the gas-phase silylation TiBr4 + Si2Cl6 → Ti(SiCl3)Br3 + SiBrCl3 was studied in ωB97X-D3(BJ), where its activation entropy ΔS‡ at 298 K and 1 bar for the singlet pathway from isolated reactants equals -192.8 J/(mol K) and its ZPVE term in the enthalpy barrier for the singlet channel with respect to infinitely separated reactants equals 1.2 kJ/mol.